Simulation summary

We ran GGA-PBEsol on MoAl4 (I4/m) and found that its volume per atom is 15 Å^3/atom. When CaPd2Zn2 (I4/mmm) is calculated with r²SCAN, the volume per atom is 19 Å^3/atom. We ran HSE06 on Mn4Pd3Pt (P4/mmm) (remark: not the ground state) and found that its volume per atom is 15 Å^3/atom. When TaNbCN (R3m) is calculated with r²SCAN+SOC, the volume per atom is 11 Å^3/atom.